Computed values

[PBEsol] Sn2Cr, (0001) thin film, about 10 Å thick, with W for the outermost Cr: electron work function = 4.34 eV
[optB86b-vdW] InSb in Pmmn, (010) surface, 12.2 Å film: electron work function = 4.38 eV; vs lab value: InSb (F-43m): work function 4.77 eV (300 K, photoelectric emission)
[PBEsol] CdHf, (110) thin film, about 9 Å thick ({100} on the underlying cubic axes), with Li for the outermost Cd: electron work function = 3.49 eV
[PBE] L12 MgAg3(111), 9.6 Å film (remark: doubtful: the k-mesh, or the interpolation on it, may be too coarse): electron work function = 4.32 eV
[PBE] Ag2Mg(110) in C2/m, No. 12, 5.9 Å film: electron work function = 3.90 eV
[PBEsol] HgTe in P3221, (10-10) surface, 9.1 Å film: electron work function = 4.48 eV; vs lab value: HgTe (F-43m): work function 5.9 eV
[PBEsol] Heusler SnAg2Li(110), 9.3 Å film: electron work function = 4.18 eV
[r²SCAN] nickel (Ni), (0001) thin film, about 12 Å thick, with Cu for the outermost Ni (remark: doubtful): electron work function = 4.95 eV